Simulation summary

* reaction Sc(CH3)Cp2* → ScCp2* + CH3* on Al/Sc-terminated Al3Sc(111): rev-vdW-DF2 (remark: this method missed its lab check; the barrier may be far too high, as the path may not begin at the reactant's lowest pose; the saddle is mainly another motion than the bond's breaking) forward activation barrier from the adsorbed reactant 0.76 eV
* reaction Ti(CH3)2Cp2* → Ti(cyclo[CCHCHCHCH])(CH3)2(Cp)* + H* on Al-terminated Al3Ti(110): optB88-vdW//rev-vdW-DF2 (remark: the same calculation in rev-vdW-DF2 missed its lab check; it probably has a faster way to split) forward activation barrier from the adsorbed reactant 1.24 eV, transition-state energy relative to the gas-phase reactant 0.49 eV
* elementary step CCHCHCCCH2CH2CO* + * → CCH2CH2CO* + CCHCHC* on Ru(0001): optB88-vdW//rev-vdW-DF2 (remark: the same calculation in rev-vdW-DF2 missed its lab check) forward activation barrier from the adsorbed reactant 0.55 eV
* H atom transfer from adsorbed CH3NH to the Si-terminated C54-TiSi2(111) surface, leaving CH2NH*: optB88-vdW//rev-vdW-DF2 (remark: the same calculation in rev-vdW-DF2 missed its lab check) forward activation barrier from the adsorbed reactant 1.36 eV